Calculated properties

## SbSeBr (antimony selenobromide) [Pnma, orthorhombic]
HSE06 results
computed E_g: 1.86 eV
expt.: band gap 1.84 eV (SbSI type)

## CaSiAs₂ [I4̄2d, tetragonal]
HSE06 results
computed E_g: 1.56 eV

## AgFeMo₂O₈ [P2/c, monoclinic]
r2SCAN+U results
computed E_g: 1.83 eV

## AgAl3As2Se2 [P-4m2]
an optimally tuned hybrid with spin-orbit coupling results
computed E_g: 2.53 eV